Simulation summary

At the r2SCAN+rVV10 level, Sc3Zn3N (Fd-3m) shows a density of 5.36 g cm⁻³, a decomposition energy ΔE_d (compound minus competing phases) of -6 meV/atom, a cohesive energy of 4.15 eV/atom and an electronic density of states at the Fermi level N(E_F) of 0.42 per eV per atom.
At the r2SCAN+rVV10 level, monoclinic Mg6Se5S (C2/m, no. 12) shows a density of 4.00 g cm⁻³, a decomposition energy ΔE_d (compound minus competing phases) of 6 meV/atom and a cohesive energy of 3.79 eV/atom.
At the r²SCAN level, orthorhombic lanthanum copper germanide La3Cu4Ge4 (Immm, no. 71) shows a density of 7.18 g cm⁻³, a decomposition energy ΔE_d (compound minus competing phases) of -3 meV/atom, a cohesive energy of 4.58 eV/atom and an electronic density of states at the Fermi level N(E_F) of 0.38 per eV per atom.
At the r²SCAN level, monoclinic intermetallic Pd6PtIn (C2/m, no. 12) shows a density of 12.74 g cm⁻³, a decomposition energy ΔE_d (compound minus competing phases) of 8 meV/atom, a cohesive energy of 4.35 eV/atom and an electronic density of states at the Fermi level N(E_F) of 0.98 per eV per atom.
At the r²SCAN level, cubic intermetallic Ce2Rh6Be (Fm-3m, no. 225) shows a density of 10.67 g cm⁻³, a decomposition energy ΔE_d (compound minus competing phases) of -9 meV/atom, a cohesive energy of 5.64 eV/atom and an electronic density of states at the Fermi level N(E_F) of 0.89 per eV per atom.
In the lab, PbAs2O6 (P-31m) shows a density of 6.42 g/cm³ (288 K). At the r²SCAN level, PbAs2O6 (P-31m) shows a density of 6.55 g cm⁻³, a decomposition energy ΔE_d (compound minus competing phases) of -74 meV/atom and a cohesive energy of 4.21 eV/atom.
Measurements on PuGa3 (P63/mmc) find a density of 9.48 g/cm³ (Ni3Sn type, X-ray). At the r²SCAN level, hexagonal intermetallic PuGa3 (P63/mmc, no. 194) shows a density of 9.65 g cm⁻³, a decomposition energy ΔE_d (compound minus competing phases) of -11 meV/atom, a cohesive energy of 3.41 eV/atom and an electronic density of states at the Fermi level N(E_F) of 0.67 per eV per atom.
In the lab, PbMnTeO6 (kuranakhite, orthorhombic) shows a density of 6.66 g/cm³ (X-ray density). At the r2SCAN+U level, trigonal PbMnTeO6 (P312, no. 149) shows a density of 6.57 g cm⁻³ and a decomposition energy ΔE_d (compound minus competing phases) of -54 meV/atom.
According to r²SCAN, Sr5CuNb36O96 (P1) has a density of 4.97 g cm⁻³, a decomposition energy ΔE_d (compound minus competing phases) of 20 meV/atom and a cohesive energy of 6.67 eV/atom.
According to r²SCAN, Ta4Fe3 (P6/mmm) has a density of 14.12 g cm⁻³, a decomposition energy ΔE_d (compound minus competing phases) of 17 meV/atom, a cohesive energy of 6.61 eV/atom and an electronic density of states at the Fermi level N(E_F) of 0.72 per eV per atom.
At the r2SCAN+rVV10 level, orthorhombic SrTeO4 (Pbcn, no. 60) shows a density of 5.08 g cm⁻³, a decomposition energy ΔE_d (compound minus competing phases) of -91 meV/atom and a cohesive energy of 4.65 eV/atom.
Experiment gives TiP (P63/mmc) a density of 4.08 g/cm³ (crystal or theoretical maximum density). According to r²SCAN, TiP (F-43m) has a density of 3.08 g cm⁻³, a cohesive energy of 4.67 eV/atom and an electronic density of states at the Fermi level N(E_F) of 0.738 per eV per atom.